formula, space group, functional, result
tetragonal CaZn2Al2, "P4/nmm, no. 129", r²SCAN+SOC, average volume per atom 19 A^3/atom
tetragonal Si5GeSn4, "I-4m2, no. 119", PBEsol0+SOC, theoretical E_gap 1.3 eV